r2SCAN gives AgNTi3 in Cmcm a magnetic moment of 0.0 μB per atom.
r2SCAN predicts that NRhTi3 in Cmcm has a magnetic moment of 0.0 μB per atom.
r2SCAN gives CuLiNi2Ru2Si2 in P-4m2 a magnetic moment of 0.0 μB per atom.
r2SCANh predicts that AsCu24P7S16Se16 in Cm has a magnetic moment of 0.0 μB per atom.
r2SCAN predicts that Ni4YZn8 in I4/mmm has a magnetic moment of 0.0 μB per atom.
r2SCAN predicts that Ca2CdSb2 in Pnma has a magnetic moment of 0.0 μB per atom.
r2SCAN predicts that Ga7O16Sr6 in I-43d has a magnetic moment of 0.0 μB per atom.
r2SCAN predicts that CuMg3Sc4 in P4/mmm has a magnetic moment of 0.0 μB per atom.
r2SCAN+rVV10 gives Bi3Ca3Pd2 in Cmcm a magnetic moment of 0.0 μB per atom.
r2SCAN predicts that B20 rhodium silicide has a magnetic moment of 0.0 μB per atom.
r2SCAN+rVV10 gives columbite manganese niobate a magnetic moment of 0.0 μB per atom.
r2SCAN predicts that AuNb6Rh in Pm-3 has a magnetic moment of 0.0 μB per atom.